{"formula": "Gd₂Au₂Sn", "sg": "P4₂/mnm", "xc": "DFT (r2SCAN)", "formation energy from the elements [eV atom⁻¹]": -0.9}
{"formula": "Rb₂AgTaS₄", "sg": "Fddd", "xc": "r2SCAN+rVV10", "incompressibility [GPa]": 20}
{"formula": "FeAlO₂F₂", "sg": "I4₁md", "xc": "r2SCAN+rVV10", "magnetization M [μ_B/atom]": 0.0}
{"formula": "RbCrSe2", "sg": "R-3m", "xc": "DFT (r2SCAN)", "magnetization M [μ_B/atom]": 0.8}
{"formula": "NaMoO₂", "sg": "R3̄m", "xc": "r2SCAN+rVV10", "formation energy from the elements [eV atom⁻¹]": -1.9}
{"formula": "dolomite-type MgSn(BO₃)₂", "xc": "r2SCAN+rVV10", "incompressibility [GPa]": 159}
{"formula": "Ca(BrO₃)₂", "sg": "Fdd2", "xc": "DFT (r2SCAN)", "calculated density [g/cm³]": 3.70, "ΔE vs. competing phases [meV atom⁻¹]": 98, "energy of cohesion [eV atom⁻¹]": 3.11}
{"formula": "Ac3CmBi4", "sg": "I4/mmm", "xc": "DFT (r2SCAN)", "calculated density [g/cm³]": 9.30, "ΔE vs. competing phases [meV atom⁻¹]": 31, "energy of cohesion [eV atom⁻¹]": 4.12, "total DOS at the Fermi energy [per eV per atom]": 0.02}
{"formula": "Cs₂AgTaS₄", "sg": "Fddd", "xc": "DFT (PBE)", "magnetization M [μ_B/atom]": 0.0}
{"formula": "PrFeRu3Si4", "sg": "I4/mmm", "xc": "DFT (r2SCAN)", "G-modulus [GPa]": 98.3, "modulus of elasticity in tension [GPa]": 246}
{"formula": "CeN", "sg": "Fm3̄m", "experimental value": "density 8.09 g/cm³ (cubic, theoretical density)", "xc": "DFT-LDA", "calculated density [g/cm³]": 8.39, "total DOS at the Fermi energy [per eV per atom]": 1.27}
{"formula": "Li₄Mn₂AgAs₃", "sg": "Imm2", "case": "transition: Curie", "xc": "PBE force theorem, mean field", "mean-field Curie temperature from the magnetic force theorem [K]": 1024}
{"formula": "SrAu₂SnS₄", "sg": "I222", "xc": "hybrid DFT (HSE06)", "theoretical smallest direct band-gap energy Eg,dir [eV]": 1.86}
{"formula": "Mg₂IrH₇", "sg": "R3̄m", "xc": "DFT (r2SCAN)", "magnetization M [μ_B/atom]": 0.0}
{"formula": "Ca₅Mg₄In", "sg": "P4/mmm", "xc": "DFT (r2SCAN)", "formation energy from the elements [eV atom⁻¹]": -0.2}
{"formula": "Rb2LiAsO4", "sg": "Cmc21", "xc": "DFT (PBE)", "magnetization M [μ_B/atom]": 0.0}
{"formula": "LiMoO₃", "sg": "R3c", "xc": "DFT (r2SCAN)", "average volume per atom [Å^3/atom]": 10}
{"formula": "Be₄In₅Ir₃S₁₆", "sg": "P1̄", "xc": "hybrid DFT (HSE06)", "theoretical band gap [eV]": 2.2}
{"formula": "Ir₂SbS₃", "sg": "P2₁", "xc": "r2SCAN+rVV10", "formation energy from the elements [eV atom⁻¹]": -0.5}
{"formula": "LiTaWO₆", "sg": "P4̄2₁m", "xc": "DFT (PBE)", "magnetization M [μ_B/atom]": 0.0}
{"formula": "LiLu₃O₅", "sg": "P3̄", "xc": "hybrid DFT (HSE06)", "average volume per atom [Å^3/atom]": 13}
{"formula": "NaAlO₂", "sg": "Fd3̄m", "xc": "DFT (r2SCAN)", "incompressibility [GPa]": 167}
{"formula": "Cd₂Al₂Te₅", "sg": "P1", "xc": "DFT (r2SCAN)", "ΔE vs. competing phases [meV atom⁻¹]": 14}
{"formula": "CaAu₂GaAs", "sg": "I4mm", "xc": "DFT (r2SCAN)", "calculated density [g/cm³]": 9.33, "ΔE vs. competing phases [meV atom⁻¹]": 115, "energy of cohesion [eV atom⁻¹]": 3.51, "total DOS at the Fermi energy [per eV per atom]": 0.27}
{"formula": "TaOsBe", "sg": "P-62m", "xc": "DFT (r2SCAN)", "formation energy from the elements [eV atom⁻¹]": -0.6}
{"formula": "Ag₃Sb", "sg": "Cmcm", "xc": "DFT (PBEsol)", "magnetization M [μ_B/atom]": 0.0}
{"formula": "C6O6N3I3", "sg": "C2/c", "xc": "r2SCAN+D4", "magnetization M [μ_B/atom]": 0.0}
{"formula": "Ca₂TeI₂", "sg": "R3̄m", "xc": "rev-vdW-DF2", "theoretical band gap [eV]": 2.5}
{"formula": "V₄FePd₅", "sg": "P4/m", "xc": "DFT (r2SCAN)", "average volume per atom [Å^3/atom]": 14}
{"formula": "FrTlLu₂Se₄", "sg": "P2/m", "xc": "HSEsol", "theoretical band gap [eV]": 2.0}
{"formula": "Ra2AcBiO6", "sg": "I4/m", "xc": "DFT (r2SCAN)", "average volume per atom [Å^3/atom]": 18}
{"formula": "Gd₃Co₈B₆", "sg": "Fmmm", "xc": "DFT (r2SCAN)", "average volume per atom [Å^3/atom]": 11}